DFT results

Si₂PF₁₁ (Cm) (element: P) was studied in BSE on r2SCAN, where its BSE core-exciton binding energy of the first P K-edge peak equals 6.8 eV and its linear dichroism in P K-edge XAS equals 1.874 Mb.